Within WC, orthorhombic Sr₄HfTiO₈ in Cmmm (remark: doubtful: it includes the strain energy of another functional's geometry) is found to have an energy of formation of -3.44 eV per atom.
trigonal In₆TeS₂Se₃ in P3m1 was studied in r2SCAN+D4 (remark: doubtful: it includes the strain energy of another functional's geometry), where its energy of formation equals -0.64 eV per atom.
Within rev-vdW-DF2, monoclinic HfZrS₃Te in Pm is found to have an energy of formation of -1.49 eV per atom.
rhombohedral LaY₄Al₂ in R3̄m was studied in HSE06 (remark: doubtful: it includes the strain energy of another functional's geometry), where its energy of formation equals -0.27 eV per atom.
orthorhombic W₂Cr in Cmcm was studied in r2SCAN, where its energy of formation equals 0.15 eV per atom.
Mg2Cd2Te3S in Cm was studied in MACE-MPA-0+D3(BJ) (machine-learned potential), where its energy of formation equals -0.69 eV per atom.
Within HSE06, cubic barium digermanide in P4₃32 is found to have an energy of formation of -0.53 eV per atom.
Within PBEsol, triclinic Cu₃AgSi₂Se₆ in P1 is found to have an energy of formation of -0.25 eV per atom.
Within LDA, MgGaAlSe2Te2 in P1 (remark: doubtful: it includes the strain energy of another functional's geometry) is found to have an energy of formation of -0.65 eV per atom.
orthorhombic Pt₂Cu in Pnma was studied in PET-OMAD-S (machine-learned potential), where its energy of formation equals -0.11 eV per atom.
triclinic ordered MgAs₁.₇₅P₀.₂₅ in P1 was studied in r2SCAN, where its energy of formation equals -0.40 eV per atom.
orthorhombic ordered Mg₀.₅Hg₀.₅Se in Pna2₁ was studied in TM (remark: doubtful: it includes the strain energy of another functional's geometry), where its energy of formation equals -0.67 eV per atom.
Within MACE-MPA-0 (machine-learned potential), PrCoGe in P4/nmm is found to have an energy of formation of -0.59 eV per atom.
tetragonal TiAgCuAl in P4mm was studied in HSE06 (remark: doubtful: it includes the strain energy of another functional's geometry), where its energy of formation equals -0.15 eV per atom.
monoclinic TaMo₃Se₈ in Pm was studied in r2SCAN (remark: doubtful: it includes the strain energy of another functional's geometry), where its energy of formation equals -0.78 eV per atom.
Within MACE-MPA-0 (machine-learned potential), rhombohedral Co₂PdNi₄ in R3̄m is found to have an energy of formation of 0.07 eV per atom.
Within HSE06, monoclinic CaScAuTe₃ in P2₁/m (remark: doubtful: it includes the strain energy of another functional's geometry) is found to have an energy of formation of -1.21 eV per atom.
Within PBEsol, tetragonal YBiO₄ in I4₁/amd is found to have an energy of formation of -1.93 eV per atom.
orthorhombic In₄PAsBi₂ in Amm2 was studied in r2SCAN, where its energy of formation equals -0.16 eV per atom.
orthorhombic ordered Hf₀.₅Zr₁.₅N in Amm2 was studied in HSE06 (remark: doubtful: it includes the strain energy of another functional's geometry), where its energy of formation equals -1.33 eV per atom.
orthorhombic Y₂Pt in Pnma was studied in PBEsol, where its energy of formation equals -0.91 eV per atom.
Within LDA, tetragonal NiPtS₂ in I4₁22 (remark: doubtful: it includes the strain energy of another functional's geometry) is found to have an energy of formation of -0.48 eV per atom.
Within BEEF-vdW, Ca5ZnIn4 in P4/mmm (remark: doubtful: it includes the strain energy of another functional's geometry) is found to have an energy of formation of -0.41 eV per atom.
Within vdW-DF3-opt2, trigonal ordered NbTe₀.₂₅S₁.₇₅ in P3m1 (remark: doubtful: it includes the strain energy of another functional's geometry) is found to have an energy of formation of -1.09 eV per atom.